Simulation summary

According to SCAN, GaAu2Sr in R-3m, no. 166 has a ΔH_f of -0.73 eV atom⁻¹.
At the rev-vdW-DF2 level, SnOsNbLi in F-43m, no. 216 shows a B_0 of 164 GPa.
According to DFT-r2SCAN, GaSc2N3 in I4/mmm, no. 139 (external pressure of 9 GPa) has a V/N of 10.5 Å³ per atom.
According to AM05, NbIn3O4 in Imm2, no. 44 has a harmonic mean of the directional hole effective masses of 0.724 m_0.
At the r2SCAN-L level, Ta3MgB8 in P6/mmm, no. 191 shows a V/N of 9.3 Å³ per atom.
At the DFT-r2SCAN level, OsB in P-6m2 (remark: without LO-TO splitting) shows a highest optical phonon frequency at Γ of 585 1/cm.
At the DFT (LDA) level, La2CoSn in R3m (+0.8% biaxial strain in the (11-20) plane) shows a V/N of 24.6 Å³ per atom.
According to DFT-r2SCAN, LaTe2 in C2/m (+0.75% uniaxial strain along [100]) (remark: without LO-TO splitting) has a highest optical phonon frequency at Γ of 152 1/cm.
At the DFT-HSE06 level, α-SrSiO3 (under biaxial strain of +1.6% in the (100) plane, other dimensions fixed) shows a calculated band gap of 6.25 eV.
At the B1WC level, Al3Ga5Sb4As4 in Amm2, no. 38 (uniaxially strained by +3% along [100], zero transverse strain) shows a calculated smallest direct gap of 0.712 eV.
At the HSE06+D3(BJ) level, As4Se5 in P2_1/m, no. 11 shows a calculated smallest direct gap of 2.005 eV and a harmonic mean of the directional hole effective masses of 0.666 m_0.
According to optB88-vdW, CsSrInCl6 in P312 has a B_0 of 13 GPa.
At the DFT-PBEsol level, Ta2W3Ni in R-3m shows a wavenumber of the lowest-lying optical phonon at the Brillouin zone centre (negative if imaginary) of 80.48 1/cm.
At the rev-vdW-DF2 level, Bi2S2Se in R3m, no. 160 shows a wavenumber of the lowest-lying optical phonon at the Brillouin zone centre (negative if imaginary) of 40.86 1/cm.
According to DFT-PBEsol, CaGe2O5 in P-1, no. 2 (under biaxial strain of +2% in the (100) plane, other dimensions fixed) (remark: doubtful: two programs disagree under PBEsol) has an E_strained − E_unstrained of 9.223 meV atom⁻¹.
At the DFT (LDA) level, PbB2HfS6 in R-3, no. 148 shows a V/N of 20.7 Å³ per atom.